Computed values

Compound & Space group & Method & Remark & Energy of mixing from AgTaO3 and AgSbO3 in the R-3c structure [meV/atom] \\
\hline
TaAg2SbO6 & R-3 & DFT (PBE) & doubtful: the cell and its end members may not have kept one structure & -4.764 \\